Simulation summary

anisotropic Eliashberg theory in r²SCAN run on TiNb₂C₂ (space group R3̄m, #166) finished: Tc within anisotropic Migdal-Eliashberg theory at the r2SCAN level = 0.0 K
anisotropic Eliashberg theory in r²SCAN run on A15 Mo₃Ge finished: Tc within anisotropic Migdal-Eliashberg theory at the r2SCAN level = 1.3 K [observed: superconducting temperature 1.43 K (A15)]